[HSE06] monoclinic BF13Sn5 (No. 14), interstitial F: E(+/-) - E_VBM = 2.01 eV, E_CBM - E(+/-) = 2.91 eV